DFT results

PBEsol + defect scattering theory run on cubic NiSi₂ [Fm-3m, no. 225], native Si interstitial, forcing a single Ni atom off its regular site (remark: not checked against measurements; the real crystal may never be dilute in its defects; less reliable, as a host atom has left its site; another form may be the real one) finished: residual resistivity in the dilute limit = 23.8 μΩ cm per at.%
LAK + defect scattering theory run on NiSi [Pnma], Co on Ni's site (remark: not checked against measurements) finished: residual resistivity in the dilute limit (averaged over directions) = 2.47 μΩ cm per at.%
r2SCAN + defect scattering theory run on orthorhombic TiSi₂ [Fddd, no. 70], Sb at the Si position, cell axes in order of increasing length a, b, c (remark: not checked against measurements) finished: residual resistivity in the dilute limit (averaged over directions) = 1.37 μΩ cm per at.%, residual resistivity in the dilute limit (along a) = 1.35 μΩ cm per at.%, residual resistivity in the dilute limit (along b) = 1.17 μΩ cm per at.%, residual resistivity in the dilute limit (along c) = 1.60 μΩ cm per at.%
r2SCAN + defect scattering theory run on monoclinic CuAl [C2/m, no. 12], interstitial F, angle between the a and c axes of 125° (remark: not checked against measurements) finished: residual resistivity in the dilute limit (averaged over directions) = 12.3 μΩ cm per at.%, residual resistivity in the dilute limit (along a) = 14.0 μΩ cm per at.%, residual resistivity in the dilute limit (along b) = 10.7 μΩ cm per at.%, residual resistivity in the dilute limit (along c) = 10.8 μΩ cm per at.%
LAK + defect scattering theory run on tetragonal CuAl₂ [I4/mcm, no. 140], substitutional Zr (Zr_Cu) in the off-centre configuration (remark: not checked against measurements; a host atom left its site as it relaxed; may depend on the cell's size) finished: residual resistivity in the dilute limit (averaged over directions) = 16.3 μΩ cm per at.%
RPBE + defect scattering theory run on cubic RuAl [Pm-3m, no. 221], Zn at the Al position (remark: not checked against measurements) finished: residual resistivity in the dilute limit = 1.68 μΩ cm per at.%
LAK + defect scattering theory run on tetragonal Al₃Ti [I4/mmm, no. 139], Ru at the Ti position, D0_22 structure (remark: not checked against measurements) finished: residual resistivity in the dilute limit (averaged over directions) = 33.6 μΩ cm per at.%
r2SCAN + defect scattering theory run on NiAl [Pm-3m], Nb on Al's site (remark: not checked against measurements) finished: residual resistivity in the dilute limit = 10.9 μΩ cm per at.%